{"compound": "Sc5SeS5", "space_group": "P-1", "system": "(010) facet, film thickness 5.5 Å", "method": "WC", "N(E) within ~0.2 eV of E_F [states/eV per atom]": 0.376}
{"compound": "Rb4HfTe4", "space_group": "I-42m", "method": "DFT (PBEsol)", "compression modulus [GPa]": 14}
{"compound": "MgNbOsGa", "space_group": "F-43m", "method": "HISS+SOC", "calculated energy gap [eV]": 1.0}
{"compound": "SnCoGe", "space_group": "F-43m", "method": "optB88-vdW", "N(E) within ~0.2 eV of E_F [states/eV per atom]": 0.542, "Fermi velocity averaged over the Fermi surface [10⁵ m/s]": 5.465}
{"compound": "Rh3CuAl2", "space_group": "P4/mmm", "system": "Sn substituting for Al, 1 in 8", "method": "SevenNet-0 (machine-learned potential)", "ΔE_sub [eV]": 1.3}
{"compound": "potassium metaniobate", "space_group": "Pm", "system": "lanthanum dopant on a potassium site (LaK), 1 in every 6 substituted", "method": "hybrid DFT (HSE06)", "remark": "doubtful: it includes the strain energy of another functional's geometry", "ΔE_sub [eV]": -3.1}
{"compound": "Ti2FePt", "space_group": "P4/mmm", "method": "DFT (r2SCAN)", "formation enthalpy [eV/atom]": -0.5}
{"compound": "CaGe2As2", "space_group": "R-3m", "system": "sheet, 1 layer", "method": "MS-PBEl", "electron affinity [eV]": 3.6}
{"compound": "HfNb2WC3", "space_group": "R3m", "system": "Mo substituting for Nb (3-fold site), 1 in 14", "method": "DFT (r2SCAN)", "ΔE_sub [eV]": 0.5}
{"compound": "ZnTe", "space_group": "P6422", "system": "Mo substituting for Zn, 1 in 12", "method": "DFT (PBEsol)", "remark": "doubtful", "ΔE_sub [eV]": 2.4}
{"compound": "calcium tellurate", "space_group": "P2/c", "system": "antimony dopant on a calcium site (SbCa), 1 in every 8 substituted", "method": "PET-OMAD-S+D3(BJ) (machine-learned potential)", "ΔE_sub [eV]": 4.4}
{"compound": "VMoNbS6", "system": "sheet", "method": "DFT (PBEsol)", "N(E) within ~0.4 eV of E_F [states/eV per atom]": 0.441}
{"compound": "BaMg2Si2", "space_group": "I4/mmm", "system": "(100) surface, 13.8 Å film", "method": "r2SCAN+SOC", "vacuum work function [eV]": 3.1}
{"compound": "YScAsSe", "space_group": "R3m", "system": "neutral Y vacancy, 52-atom cell", "method": "DFT (PBEsol)", "N(E) within ~0.4 eV of E_F [states/eV per atom]": 0.406}
{"compound": "Zr4CuNi", "space_group": "I422", "method": "DFT (r2SCAN)", "cell volume per atom [Å^3/atom]": 19}
{"compound": "InAlSe3", "space_group": "Cc", "system": "germanium dopant on an indium site (GeIn), 1 in every 6 substituted", "method": "N12", "remark": "doubtful", "total spin moment m_s of the cell [μ_B]": 0.430, "largest single-site spin moment (m_max) [μ_B]": 0.068}